First-principles data

RPBE on r2SCAN+rVV10 geometries run on single Ni atom on S-deficient freestanding monolayer 1T-TiS2, with a closest pair of S atoms removed from the top and bottom surfaces (remark: the same calculation in r2SCAN+rVV10 missed its lab check; includes a lasting relaxation of the sheet; the empty opening is metastable) finished: binding strength at the deepest site, measured from the isolated atom (positive if bound) = 4.19 eV, transition-state energy for penetration relative to the free atom = -2.70 eV, energy change from an adatom on the pristine sheet to the most stable site = -0.19 eV, E_TS for penetration vs. adatom on the pristine sheet = 1.30 eV
HSE06+rVV10 on r2SCAN+rVV10 geometries run on lone W adatom on a suspended 1H-MoS2 sheet, one layer thick, with a 21.8° tilt boundary of pentagons and heptagons with Mo-Mo bonds (remark: the same calculation in r2SCAN+rVV10 missed its lab check) finished: binding strength at the deepest site, measured from the isolated atom (positive if bound) = 7.36 eV, transition-state energy for penetration relative to the free atom = -6.37 eV, energy change from an adatom on the pristine sheet to the most stable site = -5.52 eV, E_TS for penetration vs. adatom on the pristine sheet = -4.53 eV
PBEsol on rescaled r2SCAN geometries run on Cu (space group Fm-3m), Si-O pair (Si on Cu's site and interstitial O), 108-site supercell, 1.65 Å apart, sharing no host neighbours, O beside 3 Cu (remark: not checked against measurements) finished: binding energy E_b (positive values indicate an attractive interaction) = 0.492 eV
PBEsol on rescaled r2SCAN geometries run on Al (space group Fm-3m), F-O pair (F off-centre on a vacant Al site and interstitial O), 108-site cell, pair separation 2.67 Å, no common host neighbours, F with 3 and O with 3 Al neighbours (remark: not checked against measurements; takes r2SCAN's k-mesh correction, which is too large for this functional; may include binding to the vacancy beside F; the interaction reaches far, so further shells and periodic images may matter) finished: binding energy E_b (positive values indicate an attractive interaction) = 0.220 eV
r2SCAN+rVV10 run on Sc (single atom) / free-standing pristine 1L 1T-ZrS2 (remark: this method missed its lab check; may not be converged) finished: binding strength at the deepest site, measured from the isolated atom (positive if bound) = 4.83 eV, transition-state energy for penetration relative to the free atom = -1.88 eV, energy of the Sc atom at its global minimum site, bulk Sc as reference = -0.63 eV, saddle-point energy for Sc permeation through the sheet, relative to bulk Sc = 2.31 eV
RPBE on r2SCAN+rVV10 geometries run on one Ir atom on a freestanding ML h-BN membrane with a single N-site vacancy (V_N) (remark: the same calculation in r2SCAN+rVV10 missed its lab check) finished: binding strength at the deepest site, measured from the isolated atom (positive if bound) = 7.93 eV, transition-state energy for penetration relative to the free atom = -3.69 eV, energy change from an adatom on the pristine sheet to the most stable site = -7.70 eV, E_TS for penetration vs. adatom on the pristine sheet = -3.46 eV
rev-vdW-DF2 on r2SCAN+rVV10 geometries run on Mn adatom on free-standing 1H-WS2 monolayer with a W monovacancy (remark: the same calculation in r2SCAN+rVV10 missed its lab check) finished: binding strength at the deepest site, measured from the isolated atom (positive if bound) = 8.78 eV, energy change from an adatom on the pristine sheet to the most stable site = -8.34 eV
r2SCAN+rVV10 run on single Cs atom on suspended h-BN monolayer with a tetravacancy centred on one N whose 6 edge atoms are substituted by O (remark: this method missed its lab check) finished: binding strength at the deepest site, measured from the isolated atom (positive if bound) = 0.93 eV, transition-state energy for penetration relative to the free atom = 0.79 eV, energy of the Cs atom at its global minimum site, bulk Cs as reference = -0.15 eV, saddle-point energy for Cs permeation through the sheet, relative to bulk Cs = 1.57 eV, energy change from an adatom on the pristine sheet to the most stable site = -0.65 eV, E_TS for penetration vs. adatom on the pristine sheet = 1.07 eV
RPBE on r2SCAN+rVV10 geometries run on bismuth adatom on freestanding polycrystalline-type graphene with a 21.8° tilt grain boundary of pentagon-heptagon (5-7) dislocations (remark: the same calculation in r2SCAN+rVV10 missed its lab check) finished: binding strength at the deepest site, measured from the isolated atom (positive if bound) = -0.09 eV, transition-state energy for penetration relative to the free atom = 9.75 eV, energy change from an adatom on the pristine sheet to the most stable site = -0.02 eV, E_TS for penetration vs. adatom on the pristine sheet = 9.64 eV
HSE06+rVV10 on r2SCAN+rVV10 geometries run on Bi single atom + V_S(top) in free-standing 1T-TiS2 monolayer (remark: the same calculation in r2SCAN+rVV10 missed its lab check) finished: binding strength at the deepest site, measured from the isolated atom (positive if bound) = 2.28 eV, transition-state energy for penetration relative to the free atom = 0.88 eV, energy change from an adatom on the pristine sheet to the most stable site = -1.22 eV, E_TS for penetration vs. adatom on the pristine sheet = 1.93 eV
rev-vdW-DF2 run on one Cr atom on free-standing pristine monolayer 1H-NbS2 (remark: the same calculation in r2SCAN+rVV10 missed its lab check) finished: binding strength at the deepest site, measured from the isolated atom (positive if bound) = 4.03 eV, transition-state energy for penetration relative to the free atom = -1.32 eV, energy of the Cr atom at its global minimum site, bulk Cr as reference = 0.31 eV, saddle-point energy for Cr permeation through the sheet, relative to bulk Cr = 3.02 eV
r2SCAN+rVV10 run on one Sb atom on free-standing monolayer h-BN with a single B vacancy (remark: this method missed its lab check) finished: binding strength at the deepest site, measured from the isolated atom (positive if bound) = 8.17 eV, energy of the Sb atom at its global minimum site, bulk Sb as reference = -5.38 eV, energy change from an adatom on the pristine sheet to the most stable site = -8.01 eV
r2SCAN+rVV10 run on single Cu atom on freestanding 1H-WSe2 monolayer with two adjacent Se column vacancies (four Se atoms missing) (remark: this method missed its lab check) finished: binding strength at the deepest site, measured from the isolated atom (positive if bound) = 3.45 eV, transition-state energy for penetration relative to the free atom = -2.24 eV, energy of the Cu atom at its global minimum site, bulk Cu as reference = 0.68 eV, saddle-point energy for Cu permeation through the sheet, relative to bulk Cu = 1.89 eV, energy change from an adatom on the pristine sheet to the most stable site = -2.13 eV, E_TS for penetration vs. adatom on the pristine sheet = -0.92 eV
r2SCAN+rVV10 on rev-vdW-DF2 geometries run on lone cesium atom on a free-standing one-layer 1H-TaS2 membrane with one vacant S column (two S atoms missing) (remark: this method missed its lab check; noisy, as this method makes the sheet falsely magnetic) finished: binding strength at the deepest site, measured from the isolated atom (positive if bound) = 3.71 eV, transition-state energy for penetration relative to the free atom = 1.55 eV, energy change from an adatom on the pristine sheet to the most stable site = 0.00 eV, E_TS for penetration vs. adatom on the pristine sheet = 5.27 eV
RPBE on r2SCAN+rVV10 geometries run on free-standing defect-free h-BN monolayer with one Ru adatom, at 4% biaxial tensile strain (remark: the same calculation in r2SCAN+rVV10 missed its lab check) finished: binding strength at the deepest site, measured from the isolated atom (positive if bound) = 0.73 eV, transition-state energy for penetration relative to the free atom = 3.86 eV
r2SCAN+rVV10 run on isolated Co atom on suspended single-layer h-BN containing a hexavacancy (one hexagonal ring removed) (remark: this method missed its lab check) finished: binding strength at the deepest site, measured from the isolated atom (positive if bound) = 4.87 eV, energy of the Co atom at its global minimum site, bulk Co as reference = 0.02 eV, energy change from an adatom on the pristine sheet to the most stable site = -4.12 eV